Simulation summary

We ran DFT-r2SCAN on AlMo3Se3 [P63/m] and found that its net spin moment is 0.0 μ_B/atom. When Cs4Ti2Si2S11 [#1] (no spin) is calculated with r2SCAN+rVV10, the calculated Eg is 0.8 eV. We ran DFT-PBE on tetragonal Heusler Rh2CoSb and found that its formation energy from the elements is -0.2 eV atom⁻¹. We ran DFT-PBE on NaErCl4 [P2/c] and found that its V/N is 28 Å3/atom. We ran DFT-PBE on calcite-type chromium borate and found that its ρ_calc is 4.16 g/cm3, its formation energy with respect to competing phases is 8 meV/atom and its cohesive energy is 6.11 eV atom⁻¹. When NaNiOsO4 [#13] is calculated with r2SCAN+U, the formation energy from the elements is -1.4 eV atom⁻¹. We ran r2SCAN+rVV10 on Rb2PtS2 [#71] and found that its net spin moment is 0.0 μ_B/atom. When Rb3(CO3)F [#167] is calculated with DFT-PBE, the ρ_calc is 3.48 g/cm3, the formation energy with respect to competing phases is 9 meV/atom and the cohesive energy is 4.55 eV atom⁻¹. We ran DFT-r2SCAN on CuO [Cccm] and found that its ρ_calc is 6.77 g/cm3 and its cohesive energy is 4.04 eV atom⁻¹. Experiment gives CuO (C2/c) a cohesive energy of 741 kJ/mol (heats of formation). Experiment gives CuO (monoclinic, C2/c) a density of 6.45 g/cm³ (293 K). We ran DFT-r2SCAN on RuOBr2 [Immm] and found that its net spin moment is 0.0 μ_B/atom. We ran PBEsol, at 300 K with vibrations on KLaF4 [P4/mmm] and found that its atomic volume at room temperature with phonon contributions (PBEsol) is 17.25 Å3/atom. When NaCrCl3 [#14] is calculated with r2SCAN+rVV10, the V/N is 21 Å3/atom. When PbCeCl6 [P-31c] is calculated with r2SCAN+rVV10, the net spin moment is 0.0 μ_B/atom. We ran HSE06+D3 on LaYO2I2 [#11] and found that its calculated minimum direct band gap is 4.57 eV and its ρ_calc is 6.03 g/cm3. We ran DFT-PBE on LiTl3SiS4 [#160] and found that its calculated Eg is 1.9 eV. When B3O4F [#36] is calculated with DFT-r2SCAN, the formation energy from the elements is -2.6 eV atom⁻¹. We ran r2SCAN+U on NiO(OH) [C2/c] and found that its ρ_calc is 4.35 g/cm3 and its formation energy with respect to competing phases is 86 meV/atom. In the lab, NiO(OH) (β) shows a density of 4.62 g/cm³ (powder, X-ray diffraction). We ran DFT-HSE06 on Cs2LiLuCl6 [#225] and found that its calculated Eg is 6.8 eV. When GdIrZn3Ga [#63] is calculated with r2SCAN+rVV10, the formation energy from the elements is -0.4 eV atom⁻¹. When V2MoSi [#131] is calculated with DFT-r2SCAN, the net spin moment is 0.0 μ_B/atom. We ran DFT-r2SCAN on TaCrSi [#62] and found that its bulk modulus B is 186 GPa. When KAu3S2 [#166] is calculated with HSEsol, the calculated Eg is 2.4 eV. When LaPuOF5 [#187] is calculated with DFT-HSE06, the bandgap calculated with the HSE06 hybrid functional is 2.40 eV. We ran r2SCAN+U on rubidium tetrafluoroferrate(III) [#187] and found that its net spin moment is 0.0 μ_B/atom.